crystal	symmetry	case	method	remark	result	experiment
Ba2Al7Ge	P-4m2	neutral C interstitial, 40-atom cell	DFT-r2SCAN	-	largest displacement magnitude among host-lattice atoms 0.299 Å	-
IrRhZnSn	F-43m	(1 1 0) facet, t_film = 11.0 Å	r2SCAN+SOC	-	density of states within about 0.2 eV of the Fermi energy 0.441 states/eV per atom	-
ordered W0.25Mo0.75P1.5As0.5	Cm	oxygen atom occupying a phosphorus lattice site (site 2 of 6), sublattice concentration 1/18	DFT-PBEsol	-	substitution energy 0.53 eV	-
FrCuO	Cmcm	-	DFT (LDA)	-	computed bandgap energy 0.82 eV	-
Ti2Ta5Nb	I4/mmm	neutral Ta vacancy (next to 8 Ta), 32-atom cell	rev-vdW-DF2	-	density of states within about 0.4 eV of the Fermi energy 1.422 states/eV per atom	-
dizirconium silicide (Zr2Si)	I4/mcm	chromium atom occupying a silicon lattice site, sublattice concentration 1/8	r2SCAN+rVV10	-	density of states within about 0.4 eV of the Fermi energy 0.763 states/eV per atom	-
SC16 gallium arsenide	-	bismuth atom occupying a gallium lattice site, sublattice concentration 1/16	DFT-HSE06	-	computed widest DOS gap near the Fermi level E_F 0.475 eV; computed energy gap between occupied and unoccupied states 0.475 eV	undoped GaAs (sphalerite, F-43m): band gap = 1.42 eV (298 K)
Y2Pt3CuGe4	C222	iridium atom occupying a platinum lattice site (4-fold site), sublattice concentration 1/9	r2SCAN+rVV10	-	substitution energy 0.59 eV	-
In3BiTe4	I4/mmm	neutral Te vacancy (next to 2 Bi and 4 In), 32-atom cell	DFT-r2SCAN	-	density of states within about 0.4 eV of the Fermi energy 0.386 states/eV per atom	-
hafnium trisulfide (HfS3)	P21/m	niobium atom occupying a hafnium lattice site, sublattice concentration 1/12	r2SCAN+D3(BJ)	doubtful	substitution energy 2.06 eV	-
Nb5WCN5	Cm	neutral nitrogen vacancy (site 2 of 5), 36 atoms/cell	DFT-r2SCAN	-	mean outward displacement of first-shell atoms from the defect site 0.009 Å; largest displacement magnitude among host-lattice atoms 0.035 Å	-
Mg3Y3Rh2Zn	P-62m	(10-10) facet, t_film = 12.8 Å	r2SCAN+D3(BJ)	doubtful	density of states within about 0.2 eV of the Fermi energy 0.751 states/eV per atom	-
Ba2Pd6GaAs	R-3m	-	DFT-r2SCAN	doubtful: the average over energy may be far from the value at the Fermi level itself, and can even change the other way	density of states within about 0.4 eV of the Fermi energy 0.325 states/eV per atom	-
In5N4P	Cm	sulfur atom occupying a nitrogen lattice site (site 4 of 4), sublattice concentration 1/12	DFT-r2SCAN	-	cell length a 6.404 Å; unit-cell parameter b 3.698 Å; unit cell dimension c 15.39 Å; average distance from the dopant site to its 4 nearest neighbors 2.558 Å; per-atom volume change ΔV/V_0 4.084 %	-
rutile SnO2	P42/mnm	(101) surface, 5.3 Å film	SCAN	-	electron affinity χ 6.29 eV	SnO2 (P42/mnm): electron affinity = 4.5 eV
Ti4CoPd	P4/mmm	(1 0 1) facet, t_film = 11.4 Å	WC	doubtful: it includes the strain energy of another functional's geometry	E_surf 2.38 J/m^2	-
Cd6SnO8	Fm-3m	-	DFT-HSE06	-	computed bandgap energy 1.41 eV	-
SrAg3Al2	P6/mmm	-	PET-OMAD-S (machine-learned potential)	-	c44 38.78 GPa; Poisson's ratio (Voigt–Reuss–Hill average) 0.299	-
InSiTe3	C2/m	isolated sheet, 2 ML	DFT (LDA)	-	electron affinity χ 4.77 eV	-
V2MoSi	Ama2	(1 1 0) facet, t_film = 7.7 Å	r2SCAN+D3(BJ)	-	density of states within about 0.2 eV of the Fermi energy 0.858 states/eV per atom	-
SrPbSe2	P4/mmm	(110) surface, 9.2 Å film	DFT-HSE06	-	mean nearest-neighbour (NN) spacing 3.055 Å; height difference between the highest and lowest nuclei in the film 6.203 Å; minimum interatomic distance 2.963 Å	-
RhPd7	Fm-3m	-	optB88-vdW	-	density of states within about 0.4 eV of the Fermi energy 1.705 states/eV per atom	-
Ni3Sn	Pmmn	(0 0 1) facet, t_film = 4.5 Å	MACE-MPA-0 (machine-learned potential)	-	E_surf 1.21 J/m^2	-
Ta2Co3Ni3Al4	I4/mmm	-	DFT (LDA)	doubtful: it includes the strain energy of another functional's geometry	E_f -0.53 eV/atom	-
Cu7GaSi2	I4/mmm	(1 0 0) facet, t_film = 7.9 Å	DFT-HSE06	-	computed bandgap energy 0.00 eV	-
YGa4ScN6	C2/m	-	DFT-r2SCAN	doubtful	harmonic mean of the directional hole effective masses 0.454 m_e	-
Ti4Fe2Ir4Pd2Zn3Ga	Fmm2	-	DFT-PBEsol	-	E_f -0.61 eV/atom	-
ordered Sn0.125Ge0.875Se	Pm	neutral selenium vacancy (site 5 of 8), 32-atom cell, chemical potentials of the pure elements	rev-vdW-DF2	doubtful: it includes the strain energy of another functional's geometry	formation energy 2.17 eV	-
NiAgCu2In8	C222	lithium atom occupying a copper lattice site (next to 8 In and 2 Ni), sublattice concentration 1/6	DFT-HSE06	doubtful: it includes the strain energy of another functional's geometry	substitution energy -0.31 eV	-
BaGaSnH	P3m1	(11-20) facet, t_film = 9.0 Å	DFT-r2SCAN	-	ionization energy 3.90 eV	-
Cu2AlBS4	I-4	(100) surface, 5.1 Å film	DFT-HSE06	doubtful: the cells may differ in a second way, such as a distortion that only some of them made, so their differences needn't come from the stated change	electron affinity χ 3.28 eV	-
Ta2W	-	(001)-oriented slab, with a thickness of about 10 Å	DFT-HSE06	-	computed bandgap energy 0.00 eV	-